DFT results

Formula & Case & Theory & Remark & Result \\
\hline
α-cristobalite SiO₂(101) with a single-silanol density of 4.9 nm⁻² & reaction O-Mg(C5H5)* + N2H4 → O-Mg(NHNH2)* + CpH (co-reactant's ligand exchange; following O-H* + MgCp2 → O-Mg(C5H5)* + CpH; the grafted Mg is bonded to one O and one OH of the surface), 1.63 nm² cell & r2SCAN+rVV10 & - & TS bond length of the new H-C bond 1.27 angstrom; TS bond length of the new Mg-N bond 2.06 angstrom; TS bond length of the scissile N-H bond 1.56 angstrom; Mg-C distance at the transition state (a bond that the reaction breaks, shortest of 5) 2.36 Å; Mg-C distance at the transition state (a bond that the reaction breaks, longest of 5) 3.03 Å; lower bound for the imaginary frequency ν‡ at the saddle point 545 1/cm \\
diamond(001)-2×1 with H on all other surface sites & reaction NH2* → NH* + H* (decomposition of an adsorbed fragment; the group's H moves to a surface C atom that is bonded to its site) at the two atoms of one dimer (C-NH2 and bare C), 1.01 nm² cell & r2SCAN+rVV10 & - & transition-state interatomic distance of the H–C bond made in the reaction 1.42 angstrom; d(N–H) at the TS (bond cleaved) 1.32 angstrom; lower bound on the imaginary vibrational wavenumber of the transition state 2119 1/cm \\
otherwise H-covered GaN(0001), strained by −1.5% in its plane & reaction NH3(g) + CH3* → NH2* + CH4(g) (exchange with a surface group; the molecule's H atom bonds to the surface group's C atom, and the rest of the molecule stays on the surface) at a surface Ga atom, H on three top atoms in four, a neighbouring Ga bears H, 1.02 nm² cell & r2SCAN+rVV10 & - & transition-state interatomic distance of the H–C bond made in the reaction 1.26 angstrom; d(N–H) at the TS (bond cleaved) 1.56 angstrom; d(Ga–C) at the TS (bond cleaved) 2.25 angstrom; lower bound on the imaginary vibrational wavenumber of the transition state 788 1/cm \\
hydroxylated rutile SnO2(110), with 4.7 terminal OH and 4.7 bridging OH per nm² & reaction O-ZnEt* + H2O → O-Zn(OH)* + C2H6 (co-reactant's ligand exchange; following O-H* + ZnEt2 → O-ZnEt* + C2H6; the grafted Zn is bonded to one O and one OH of the surface), 1.29 nm² cell & r2SCAN+rVV10 & sensitive to the slab's thickness & transition-state interatomic distance of the H–C bond made in the reaction 1.44 angstrom; transition-state interatomic distance of the Zn–O bond made in the reaction 2.12 angstrom; d(O–H) at the TS (bond cleaved) 1.24 angstrom; d(Zn–C) at the TS (bond cleaved) 2.12 angstrom; lower bound on the imaginary vibrational wavenumber of the transition state 1381 1/cm \\